Relaxed structures from a DFT study of interstitial O near the interface of orthorhombic Hf0.5Zr0.5O2(100) on amorphous SiO2

They can include metastable forms and reference structures, such as a clean host or a free molecule. Learned potentials proposed many of the starting structures, and made any amorphous part.

A periodic cell (Hf50O349Si74Zr50), relaxed in HSE06:
523
Lattice="11.3553 11.343 0 -11.2586 11.343 0 0 0 25.8547" pbc="T T T"
O -1.625 7.988 0.036
O -0.093 10.24 0.065
O 2.89 17.326 0.138
O -0.293 21.693 0.064
O 2.89 5.998 0.151
O 4.967 7.648 0.24
O -6.52 7.698 0.227
O -4.508 12.376 0.189
O 6.809 12.416 0.18
O 0.35 6.781 0.33
O -4.114 8.808 0.292
O 7.281 8.852 0.275
O -1.95 13.209 0.284
O 9.378 13.259 0.273
O -8.869 10.87 0.384
O 2.462 10.923 0.381
O -6.358 15.474 0.414
O 4.954 15.509 0.417
O 0.345 18.046 0.364
Zr -8.867 13.119 0.899
Zr -2.184 4.122 0.953
Hf 1.11 4.961 0.956
Zr 2.469 13.159 0.963
Zr -2.164 15.441 0.959
Hf 1.104 16.264 0.976
Hf 3.573 9.296 1.067
Zr 0.072 19.965 1.093
Zr -0.008 8.583 1.224
Zr 4.655 5.842 1.298
Hf -7.696 9.46 1.326
Zr -4.449 10.684 1.316
Zr 6.851 10.701 1.29
Zr 4.678 17.214 1.298
Hf -3.08 7.394 1.419
Hf -0.786 11.939 1.442
Hf 10.545 11.956 1.4
Hf -5.37 14.107 1.369
Hf 5.966 14.14 1.365
Hf -3.008 18.734 1.409
O -2.503 10.729 1.746
O -0.391 3.711 1.842
O 8.783 10.776 1.792
O -7.02 12.905 1.793
O 4.298 12.968 1.786
O 1.958 19.757 1.844
O -4.744 6.236 1.872
O 1.868 8.466 1.896
O -0.366 15.025 1.856
O -4.666 17.545 1.882
O 2.017 3.399 2.438
O 5.338 10.092 2.415
O -3.583 14.656 2.438
O 7.741 14.675 2.426
O 0.946 1.084 2.475
O -5.966 10.094 2.471
O 0.983 12.429 2.463
O 2.058 14.741 2.451
O -1.318 19.261 2.539
O -2.433 5.619 2.596
O 3.204 5.59 2.65
O -1.399 7.929 2.581
O -2.372 16.941 2.595
O 3.259 16.923 2.648
O -7.135 7.919 2.743
O 4.162 7.921 2.664
O -0.274 10.23 2.704
O -0.196 21.559 2.66
O -4.773 12.359 2.762
O 6.526 12.379 2.751
O 0.709 6.158 2.941
O -3.81 8.703 2.979
O 7.509 8.678 2.97
O -8.272 10.7 3.022
O 3.026 10.753 3.028
O -5.972 15.374 3.005
O 5.35 15.385 3.014
O 0.771 17.448 2.961
O -1.5 1.642 3.116
O -1.466 12.959 3.111
Zr 0.261 2.845 3.613
Zr 2.429 7.33 3.621
Zr 4.656 11.856 3.622
Zr 0.305 14.188 3.634
Zr 2.447 18.648 3.622
Zr -4.247 5.111 3.659
Zr -2.029 9.693 3.746
Zr 9.293 9.695 3.688
Zr -6.627 11.883 3.663
Zr -4.202 16.458 3.654
Hf 3.419 4.081 4.008
Hf -0.995 6.298 4.027
Hf -5.629 8.577 4.022
Hf 5.665 8.591 3.964
Hf -10.067 10.888 3.99
Hf 1.27 10.881 3.987
Hf 8.021 13.148 4.016
Hf -3.295 13.161 4.032
Hf 3.485 15.418 4.02
Hf -0.955 17.653 4.006
O -0.949 4.25 4.526
O -5.443 6.533 4.503
O 5.837 6.534 4.475
O 1.268 8.801 4.511
O -3.197 11.108 4.541
O 8.125 11.097 4.534
O -7.747 13.335 4.467
O 3.569 13.337 4.468
O -0.912 15.585 4.527
O 1.324 20.139 4.497
O 0.52 1.287 5.037
O 5.078 10.346 5.027
O 0.569 12.624 5.03
O -1.674 19.445 5.049
O 2.761 5.819 5.115
O -1.724 8.096 5.069
O -6.232 10.348 5.051
O -3.951 14.905 5.066
O 7.363 14.902 5.055
O 2.821 17.155 5.119
O 1.692 3.55 5.237
O -2.82 5.825 5.233
O 1.739 14.893 5.236
O -2.776 17.173 5.219
O -7.325 8.073 5.315
O 3.962 8.081 5.266
O -0.579 10.378 5.282
O -5.074 12.641 5.334
O 6.257 12.634 5.345
O -0.513 21.726 5.255
O 0.2 6.541 5.719
O -4.314 8.836 5.693
O 6.97 8.822 5.671
O -8.811 11.097 5.699
O 2.493 11.097 5.713
O -6.566 15.61 5.707
O 4.749 15.606 5.712
O 0.252 17.885 5.705
O -2.075 13.374 5.759
O 9.232 13.375 5.76
Zr -2.189 4.083 6.301
Zr 4.582 6.345 6.28
Zr 0.088 8.633 6.278
Zr -4.444 10.9 6.304
Zr 6.871 10.887 6.281
Zr -8.946 13.145 6.29
Zr 2.368 13.145 6.288
Zr -2.144 15.434 6.3
Zr 4.633 17.679 6.304
Zr 0.132 19.973 6.265
Hf -3.169 7.426 6.608
Hf -7.651 9.683 6.625
Hf 3.664 9.684 6.613
Hf -0.885 11.98 6.618
Hf 10.42 11.98 6.611
Hf -3.127 18.776 6.585
Hf 1.372 5.139 6.658
Hf -5.4 14.237 6.668
Hf 5.919 14.223 6.664
Hf 1.417 16.483 6.655
O -4.871 6.257 7.128
O 1.932 8.582 7.139
O -4.826 17.592 7.11
O 1.973 19.922 7.136
O -0.354 3.996 7.175
O 8.688 10.85 7.178
O -2.623 10.854 7.189
O -7.119 13.103 7.192
O 4.191 13.104 7.192
O -0.307 15.341 7.172
O 0.832 1.141 7.595
O -1.402 7.967 7.65
O 0.882 12.486 7.591
O -1.357 19.31 7.635
O 3.151 5.673 7.688
O -5.892 10.245 7.664
O 5.416 10.249 7.65
O -3.628 14.791 7.72
O 7.682 14.791 7.72
O 3.195 17.014 7.692
O -0.266 10.228 7.832
O -2.479 17.046 7.839
O -0.218 21.57 7.822
O 1.992 3.405 7.941
O -2.524 5.7 7.851
O -7.037 7.996 7.896
O 4.278 7.995 7.869
O 2.043 14.748 7.938
O -4.731 12.516 7.979
O 6.578 12.518 7.987
O 0.767 6.286 8.339
O -3.774 8.585 8.335
O 7.53 8.586 8.318
O 0.811 17.629 8.334
O -1.525 1.774 8.419
O -8.232 10.845 8.37
O 3.08 10.839 8.368
O -1.477 13.117 8.421
O -6.009 15.322 8.415
O 5.301 15.325 8.415
Zr -4.358 5.231 8.919
Zr 2.509 7.446 8.88
Zr -2.074 9.749 8.892
Zr 9.231 9.749 8.882
Zr 0.235 14.239 8.949
Zr -4.312 16.579 8.909
Zr 2.551 18.787 8.886
Zr 0.183 2.897 8.951
Zr -6.509 11.995 8.965
Zr 4.801 11.994 8.96
Hf -10.081 10.837 9.145
Hf 1.233 10.832 9.147
Hf -1.085 6.432 9.187
Hf -1.041 17.776 9.177
Hf -5.594 8.719 9.297
Hf 5.714 8.722 9.284
Hf 3.482 15.392 9.349
Hf 3.429 4.052 9.351
Hf -3.318 13.286 9.352
Hf 7.99 13.283 9.353
O -5.589 6.627 9.694
O 5.713 6.629 9.682
O 1.223 8.781 9.659
O 1.273 20.131 9.656
O -0.977 4.372 9.832
O -0.934 15.715 9.824
O -2.99 11.297 9.981
O 8.317 11.295 9.973
O -7.709 13.328 9.998
O 3.6 13.326 9.995
O 0.649 1.231 10.102
O 0.707 12.573 10.093
O -1.694 8.173 10.237
O -6.133 10.485 10.249
O 5.183 10.485 10.241
O -1.645 19.515 10.226
O 2.74 5.844 10.253
O 2.791 17.184 10.253
O -2.88 5.988 10.406
O -0.579 10.395 10.366
O -3.947 15.068 10.407
O 7.364 15.065 10.413
O -2.836 17.334 10.396
O -0.532 21.737 10.36
O 3.901 8.22 10.546
O 1.618 3.558 10.629
O -7.403 8.216 10.559
O -5.052 12.815 10.629
O 6.258 12.814 10.637
O 1.665 14.901 10.623
O -4.275 8.981 10.95
O 7.036 8.981 10.935
O 0.021 6.574 11.014
O -6.586 15.673 11.044
O 4.723 15.667 11.046
O 0.069 17.918 11.004
O -2.132 2.233 11.14
O -9.026 10.865 11.117
O 2.28 10.861 11.118
O -2.09 13.577 11.139
Zr 4.463 6.428 11.442
Zr 0.134 8.685 11.449
Zr 4.515 17.764 11.448
Zr 0.182 20.027 11.444
Zr -2.255 4.296 11.498
Zr -9.076 12.909 11.514
Zr 2.234 12.908 11.508
Zr -2.21 15.642 11.49
Zr -4.566 10.987 11.687
Zr 6.745 10.984 11.685
Hf -1.279 11.771 11.664
Hf 10.038 11.773 11.662
Hf -3.067 7.577 11.837
Hf 1.286 16.625 11.845
Hf -3.018 18.924 11.828
Hf 1.238 5.281 11.854
O 6.39 6.414 12.147
Hf -5.35 14.412 12.105
Hf 5.962 14.409 12.11
O -4.914 6.401 12.157
O 1.821 8.267 12.296
Hf -7.949 9.52 12.31
Hf 3.353 9.524 12.325
O 1.87 19.607 12.287
O -0.436 4.009 12.521
O -0.389 15.354 12.506
O 0.278 1.504 12.6
O -2.854 11.153 12.6
O 8.46 11.151 12.592
O 0.324 12.844 12.586
O 3.008 5.846 12.828
O 3.056 17.179 12.826
O -1.412 8.206 12.883
O -0.35 10.353 12.945
O -1.365 19.553 12.877
O -0.293 21.696 12.939
O -2.521 5.826 12.994
O -7.796 12.36 12.974
O 3.514 12.352 12.969
O -2.477 17.173 12.986
O -6.141 10.421 13.085
O 5.169 10.419 13.085
O -5.182 12.637 13.133
O 6.13 12.634 13.139
O -6.681 7.762 13.181
O 4.622 7.773 13.175
O -3.808 15.184 13.221
O 7.507 15.178 13.23
O 1.895 3.299 13.276
O 1.941 14.635 13.264
Si 0.285 2.885 13.415
Si 0.33 14.227 13.397
O -4.01 8.308 13.531
O 7.296 8.32 13.52
Si -5.193 7.263 13.57
Si 6.113 7.276 13.561
O -6.725 14.789 13.566
O 4.579 14.779 13.567
O 0.806 5.872 13.772
Si -6.472 11.876 13.784
Si 4.837 11.874 13.784
O 0.852 17.21 13.763
Si -0.978 9.303 14.022
Si -0.923 20.646 14.016
Si -3.489 5.179 14.147
Si -3.449 16.529 14.137
O -8.594 9.876 14.174
O 2.707 9.883 14.189
Si 2.279 6.153 14.32
Si 2.325 17.484 14.315
Si 3.17 3.538 14.382
Si 3.211 14.868 14.377
O -4.814 6.046 14.614
O -4.771 17.401 14.603
O 0.3 8.752 14.824
O -0.231 14.022 14.846
O 0.356 20.088 14.812
O -0.267 2.682 14.868
O -2.114 9.611 15.131
O 9.209 9.619 15.132
O 2.903 4.919 15.167
O 2.524 7.468 15.199
Si 1.868 8.955 15.191
O 2.94 16.246 15.164
O 2.578 18.8 15.189
Si 1.925 20.288 15.173
O -6.499 12.037 15.41
O 4.803 12.032 15.411
O -2.617 5.006 15.492
O -8.384 13.731 15.485
O 2.906 13.711 15.47
O -2.584 16.348 15.484
O -10.917 11.644 15.994
O 0.396 11.641 15.978
Si -0.261 1.776 16.203
Si -0.199 13.12 16.182
Si -7.148 13.197 16.372
Si 4.139 13.187 16.369
O -1.753 18.709 16.443
O -1.808 7.368 16.465
O -6.178 14.503 16.545
O 5.091 14.505 16.539
Si -2.112 8.957 16.628
O -1.748 12.941 16.594
O 9.538 12.94 16.595
Si -2.042 20.299 16.626
Si -1.916 5.783 16.74
O 1.768 9.569 16.709
Si -1.86 17.125 16.719
O 1.838 20.904 16.688
O -0.462 16.368 17.025
O -0.524 5.026 17.077
Si 0.6 21.836 17.149
Si 0.525 10.507 17.153
O 0.52 2.643 17.32
O 0.6 13.996 17.279
O 7.522 14.427 17.329
O -3.538 9.163 17.426
O 7.798 9.164 17.431
O -0.876 9.695 17.392
O -3.75 14.412 17.357
O -0.797 21.019 17.393
Si -5.21 14.927 17.768
Si 6.063 14.936 17.755
O -7.585 12.766 17.877
O 3.706 12.757 17.876
Si -2.536 13.516 17.874
Si 8.725 13.52 17.859
Si -0.245 3.816 18.133
O -2.705 5.581 18.119
Si -0.162 15.172 18.088
O -2.621 16.923 18.114
O -5.153 16.502 18.163
O 6.116 16.511 18.15
O -10.433 11.31 18.508
O 0.797 11.358 18.508
O -1.596 3.101 18.706
O -3.112 12.275 18.708
O 8.109 12.289 18.684
O -1.493 14.45 18.699
Si -4.253 8.929 18.892
Si 7.089 8.925 18.898
Si -4.004 5.822 19.008
Si -3.914 17.161 19.014
O -5.695 14.092 19.06
O 5.58 14.112 19.055
O -5.864 9.079 19.193
O 5.475 9.063 19.188
O -4.03 7.393 19.289
O 7.325 7.391 19.295
Si -7.011 13.205 19.348
Si 4.275 13.209 19.345
O 0.742 15.704 19.286
O 0.639 4.32 19.359
O 1.282 6.878 19.692
O 1.309 18.276 19.69
O -3.536 9.959 19.907
O 7.796 9.969 19.911
O 0.603 9.359 20.018
Si 0.311 10.927 19.988
Si -2.805 11.389 20.015
Si 8.492 11.42 19.985
Si 0.365 22.329 19.988
O 10.065 11.27 20.078
O -6.576 11.883 20.139
O 4.726 11.896 20.142
O -1.244 11.174 20.192
O 0.603 20.759 20.16
Si 1.192 16.8 20.348
O -3.882 5.085 20.433
Si 1.148 5.423 20.39
O -8.235 8.723 20.438
O 3.105 8.685 20.42
O -7.951 14.024 20.398
O 3.319 14.025 20.387
O -3.78 16.42 20.436
Si 1.563 8.215 20.562
Si -6.632 8.817 20.619
Si 4.706 8.791 20.613
Si 1.583 19.59 20.603
O 2.61 5.087 20.948
O 2.644 16.456 20.937
O 1.053 11.742 21.149
O -10.284 11.883 21.107
O -6.179 15.744 21.205
O 5.091 15.727 21.248
O -3.301 12.217 21.282
O 8.03 12.245 21.27
Si 3.578 3.919 21.443
O -6.115 7.475 21.371
O 5.235 7.459 21.368
Si 3.579 15.259 21.439
O 0.177 16.864 21.614
O 0.17 5.535 21.68
O 5.061 9.949 21.692
O -6.272 9.96 21.711
Si -6.609 11.529 21.722
Si 4.728 11.515 21.718
Si -4.674 15.971 21.701
Si 6.602 15.977 21.712
O 1.05 7.955 22.081
O 1.106 19.244 22.117
O -4.053 14.598 22.257
O 7.243 14.615 22.268
O -8.035 11.785 22.368
O 3.311 11.765 22.391
Si -4.046 13.006 22.439
Si 7.28 13.018 22.434
O -5.541 12.414 22.55
O 5.793 12.404 22.542
Si 1.736 11.966 22.578
Si -9.607 12.06 22.552
O -4.821 5.794 22.85
Si 0.452 6.641 22.837
O -4.744 17.114 22.849
Si 0.444 17.929 22.809
Si -5.853 7.041 22.905
Si 5.491 7.029 22.909
O 3.413 3.68 23.043
O 3.364 15.007 23.031
O 1.403 2.203 23.14
O 1.417 13.439 23.171
O -10.162 10.996 23.618
O 4.11 18.008 23.639
O 4.109 6.695 23.659
O -0.897 6.787 23.706
O 1.236 10.89 23.691
O -0.893 18.048 23.69
O -5.216 8.243 23.802
O 6.199 8.22 23.77
O -3.199 12.738 23.795
O 8.13 12.763 23.79
O 1.609 17.468 23.826
O 1.628 6.245 23.853
Si 2.529 2.86 24.134
Si 2.525 14.168 24.143
Si 2.83 18.152 24.611
Si 2.846 6.951 24.67
O -7.921 13.088 24.958
O 3.35 13.073 24.975
O 2.65 19.81 25.011
O 1.31 20.304 25.078
O 2.689 8.474 25.179
Si -10.202 10.85 25.227
Si -1.107 6.449 25.294
Si -5.51 8.695 25.311
Si 5.904 8.679 25.273
Si 1.15 11.077 25.277
Si -3.334 13.226 25.301
Si 7.99 13.26 25.293
Si -1.083 17.737 25.288
O 1.868 3.562 25.496
O -0.615 4.805 25.539
O 1.901 14.896 25.505
O -0.606 16.082 25.527
O -6.133 10.13 25.737
O 5.226 10.1 25.651
O -3.831 14.721 25.664
O 7.492 14.757 25.654
O 0.653 1.097 25.779
O -2.654 5.899 25.841
O 0.641 12.542 25.794
O -2.628 17.213 25.847
O -1.573 19.293 25.846
